1. α-cristobalite SiO2(101) with 4.9 single silanols per nm², band of the antisymmetric C-H stretch of CH3 bonded to N (the lower in wavenumber of 2 such; 5 modes per cell) at the reacting site after the step O-SiMe3* + ZrCp(NMe2)3 → O-Zr(C5H5)(NMe2)2* + SiMe3(NMe2) (earlier: SiMe3(NMe2) binds at O-H and loses NMe2 as HNMe2), 1.6 nm² cell: rev-vdW-DF2 (remark: such values missed their lab check in r2SCAN+rVV10; the product may have lower forms) intensity-weighted mean harmonic frequency 2909 cm-1